Computed values

1. Rb2Mg2BiAs [Imma]: CAM-B3LYP (remark: doubtful: it includes the strain energy of another functional's geometry) energy relative to the composition-weighted average of RbMgAs and RbMgBi in their P4/nmm forms 14.80 meV/atom
2. Rb4Mg4BiAs3 [I4mm, No. 107]: hybrid DFT (HSE06) energy relative to the composition-weighted average of RbMgAs and RbMgBi in their P4/nmm forms 16.06 meV/atom